First-principles data

crystal & method & result \\
\hline
F$\bar{4}$3m InSb(100) on a P6$_3$/mmc BaAgP(10$\bar{1}$0) substrate, lattice match 2 & r2SCAN+rVV10 with HSE06 band edges & band offset VBM(InSb) − VBM(BaAgP) -0.271 eV; band offset CBM(InSb) − CBM(BaAgP) -0.917 eV \\
P2$_1$/c Mg$_3$P$_2$O$_8$(011) on an I$\bar{4}$2d SiO$_2$(100) substrate & r2SCAN+rVV10 with HSE06 band edges & band offset VBM(Mg$_3$P$_2$O$_8$) − VBM(SiO$_2$) 0.635 eV; band offset CBM(Mg$_3$P$_2$O$_8$) − CBM(SiO$_2$) 0.0517 eV \\
I4/mmm Ca4Sb2O(001) on Fm-3m PbSe(100) & r2SCAN+rVV10 with HSE06 band edges & band offset VBM(Ca$_4$Sb$_2$O) − VBM(PbSe) 0.0987 eV; band offset CBM(Ca$_4$Sb$_2$O) − CBM(PbSe) 1.15 eV \\
R-3m AgScO2(01-12) on P21/c TaON(11-1) & r2SCAN+rVV10 with HSE06 band edges & band offset VBM(AgScO$_2$) − VBM(TaON) -0.157 eV; band offset CBM(AgScO$_2$) − CBM(TaON) 0.288 eV \\